According to PBEsol on r²SCAN geometries, W substituting for Zr in amorphous Zr41Si11N48 (avg. over sites) (remark: not checked against measurements; a learned potential made the glass; some hops don't start from their lowest state; sites were chosen for an easy hop of the host's atom) has a migration energy for exchange with a neighbouring Zr vacancy of 2.08 eV.
At the r²SCAN level, Ir substituting for Zr in amorphous Ni50Zr50 (avg. over sites) (remark: not checked against measurements; a learned potential made the glass; only 1 site gave a value; sites were chosen for an easy hop of the host's atom) shows a migration energy for exchange with a neighbouring Zr vacancy of 0.79 eV.
According to r²SCAN, Ru substituting for Zr in amorphous Zr41Si11N48 (avg. over sites) (remark: not checked against measurements; a learned potential made the glass; some hops don't start from their lowest state; some hops end in hardly any well; sites were chosen for an easy hop of the host's atom) has a migration energy for exchange with a neighbouring Zr vacancy of 1.55 eV.
At the RPBE on r²SCAN geometries level, Cu on Zr's site in amorphous Zr41Si11N48 (mean over sites) (remark: not checked against measurements; a learned potential made the glass; other atoms move most in some hops; some hops don't start from their lowest state; only 2 sites gave a value; sites were chosen for an easy hop of the host's atom) shows a migration energy for exchange with a neighbouring Zr vacancy of 0.13 eV.